Simulation summary

* Zn_Hf defect near the interface between amorphous HfO$_2$ and the amorphous In$_3$GaZn$_2$O$_8$ beneath it, 1.7 Å into the amorphous HfO2 from interface 2, at a site bonded to 6 O: hybrid DFT (HSE06) (remark: one site in one model; this method missed its lab check) isotropic O-17 hyperfine coupling of the atom with the most spin (charge state -1) -55.2 MHz
* O-deficient site (V_O) with added Cl close to the a-HfO$_2$/a-SiO$_2$ interface, 5.5 Å into the amorphous HfO2 from interface 1: hybrid DFT (HSE06) (remark: one site in one model; this method missed its lab check) isotropic O-17 hyperfine coupling of the atom with the most spin (charge state +2) -61.8 MHz
* carbon on the oxygen site with added hydrogen near the interface of a-HfO$_2$ on a-InGaZnO$_4$, 3.7 Å into the amorphous InGaZnO4 from interface 2: hybrid DFT (HSE06) (remark: one site in one model; this method missed its lab check) isotropic O-17 hyperfine coupling of the atom with the most spin (charge state +4) -24.1 MHz
* Ga-on-Si substitution near the SiO$_2$/polar Al$_{0.25}$Ga$_{0.75}$N interfaces, 1.2 Å into the amorphous SiO2 from interface 2, the N face, (000-1), of Al0.25Ga0.75N against SiO2, at a site bonded to 1 N + 3 O: hybrid DFT (HSE06) (remark: one site in one model; this method missed its lab check) isotropic O-17 hyperfine coupling of the atom with the most spin (charge state 0) -53.9 MHz